Computed values

Task: estimate the HSE06 result for antimony on the zinc site (Sb_Zn) in zincite (zinc oxide) (charge +2, spin 1/2, about C3v symmetry, nucleus: Zn with 4 O at 1.93 to 2.08 Å, 3.35 Å from the atom with the most spin, mean of 6 alike) (remark: this charge is never the stable one; the isotropic part lacks core polarization).
Answer: ⁶⁷Zn Fermi contact parameter a 2.20 MHz and axial hyperfine parameter b(⁶⁷Zn) (where A∥ = a + 2b) 0.38 MHz

Q: What does r2SCAN on HSE06 geometries give for Zn on Ga's site next to Zn on Ga's site in InGaZnO4 in P2/m (Ga and Zn ordered in rows, charge -1, spin 1/2, about Cs symmetry, nucleus: Zn with 4 O at 1.96 to 2.00 Å, 2.0 Å from the atom with the most spin) (remark: the isotropic part lacks core polarization)?
A: The ⁶⁷Zn Fermi contact parameter a is -19.0 MHz and the axial hyperfine parameter b(⁶⁷Zn) (where A∥ = a + 2b) is -2.19 MHz.